First-principles data

| Formula | Symmetry | Case | Theory | Result |
|---|---|---|---|---|
| MgYCuP2 | P3m1 | - | r2SCAN | orientationally averaged effective hole mass (harmonic average) 0.277 m0 |
| ScPtAl | Pnma | (001) surface, 11.3 Å film | HSE06 | electron work function 3.57 eV |